Computed values

crystal; space group; functional; calculated least direct gap [eV]; density [g/cm³]; energy above competing phases [meV/atom]
scandium carbodiimide; R-3c, #167; hybrid DFT (HSE06); 4.75; 2.34; -26